* O vacancy near the interface of amorphous HfO2 on single-layer WSe2, 3-coordinated site (all Hf) in amorphous HfO2, 1.5 Å away from interface 2: HSE06+D3(BJ) (remark: one site in one model; one charge is only metastable; this method missed its lab check) energy separation from the monolayer WSe2 VBM up to the (+1/0) transition level 1.82 eV, transition level below conduction band of monolayer WSe2 (+1/0) -0.07 eV, ε(+1/0) − E_VBM, a-HfO2 4.11 eV, separation between the amorphous HfO2 conduction-band edge and the +1/0 trap level, EC − Et 1.44 eV
* onefold-coordinated O atom bonded to a single Al near the interface of amorphous Al2O3 on monolayer WSe2, 1.2 Å from interface 2 on the amorphous Al2O3 side: TASK (remark: one site in one model; one charge is only metastable; not converged with the cell's size; the same calculation in HSE06 missed its lab check) energy separation from the monolayer WSe2 VBM up to the (+1/0) transition level -1.62 eV